Compound; Space group; System; Method; Result
Mg₃SeTe₂; No. 156; -; MS2; hole effective mass m_h* harmonically averaged over directions 0.521 mₑ
GaInSeTe; No. 69; -; GGA-PBE; volume per atom 29 Å^3/atom
In₃SSeTe; No. 8; -; PBE+D3(BJ); electron effective mass 0.10 mₑ
C₃NbW₂; No. 187; P3m1 ordering, 33% unlike pairs; r²SCAN; formation energy -0.1 eV/atom